Y3ScGa2Se6 (Cm) | HSE | average DOS within approximately ±0.4 eV of the Fermi level 0.399 states/eV per atom
WCoPt2 (I4/mmm), moments aligned ferromagnetically | r²SCAN | average DOS within approximately ±0.4 eV of the Fermi level 0.925 states/eV per atom | near-EF spin polarization -41.72 % | maximum local spin moment 1.571 μB
Pt2NiZn (I4/mmm), moments aligned ferromagnetically | DFT-LDA | average DOS within approximately ±0.4 eV of the Fermi level 1.034 states/eV per atom | near-EF spin polarization -29.61 % | maximum local spin moment 0.583 μB
Hf5SSe5Te4 (P3m1) | vdW-DF-C09 | average DOS within approximately ±0.4 eV of the Fermi level 0.239 states/eV per atom